Calculations on a neutral missing Nb atom (site 1 of 2) in La1 Nb2 O8 Sc1 [I-4, no. 82] (calculated in a cell of 24 atoms) with PBE (remark: doubtful) yield a maximum atom-resolved spin moment of 0.739 μ_B.
Calculations on a neutral Pb antisite on the I site (4-fold site) in I2 Li4 Pb1 Se2 [P4/mmm, no. 123] (36 atoms per supercell, pure elements as reference) with PBE yield a defect formation enthalpy ΔH_f of 2.50 eV.
With LDA, we obtain for a sheet of W3MoS7Te [Cm] (1 layer) (remark: doubtful) a conduction band minimum below the vacuum level of 3.86 eV.
Calculations on WSSe [P-3m1] with LDA yield an electron band mass of 0.53 mₑ.
With HSE06@PBE, we obtain for the (11-20) S1 Se1 Zn2 surface [R3m, no. 160] (thickness t = 5.9 Å) a calculated minimum direct band gap of 3.152 eV.
With AM05, we obtain for As substituting for C (site 2 of 6) in NbSiC2 [P3m1] (1 in 18) a mean density of states in a window of roughly ±0.4 eV centred on E_F of 0.382 states/eV per atom.
With PBE, we obtain for a Zr-on-Nb substitution (next to 2 As and 4 P) in As1 Nb1 P1 Ta1 [Cm, no. 8] (-0.75% biaxial strain in the (010) plane (indexed on the ordered cell), 25% Zr doping) an a-axis length of 11.99 Å, a cell parameter along the b axis of 3.493 Å, a length of lattice vector c of 6.714 Å, an average distance from the impurity site to the 6 nearest atoms of 2.639 Å and a change in cell volume per atom of 1.259 %.
Calculations on a neutral W vacancy in WMoTe4 [P-6m2] (24-atom cell, from the pure elements) with rev-vdW-DF2 yield a defect formation enthalpy ΔH_f of 2.37 eV.